Simulation summary

| crystal | symmetry | case | method | result |
|---|---|---|---|---|
| BeZnTe<sub>2</sub> | Pm, No. 6 | ordering with Pm symmetry, 58% of pairs unlike | GGA-PBEsol | E<sub>form</sub> -0.4 eV per atom |
| Li2Ta2SeTe3 | P3m1 | at 4 GPa | WC | electron band mass 0.41 m_e |
| Ca<sub>4</sub>Au<sub>3</sub>Sb | I4/mmm, No. 139 | - | HSE | bulk modulus 48 GPa |
| BaGaBO<sub>4</sub> | Pnma, No. 62 | - | MACE-MPA-0 (machine-learned potential) | isotropic shear modulus μ (Hill approximation) 40.82 GPa; E<sub>VRH</sub> 107.5 GPa; Poisson's ratio ν<sub>H</sub> in the Hill approximation 0.317; longitudinal sound velocity v<sub>l</sub> (polycrystalline) 5.461 km s⁻¹; transverse acoustic velocity v<sub>T</sub> in polycrystalline form 2.828 km s⁻¹; Debye temperature from elastic constants 399.8 K |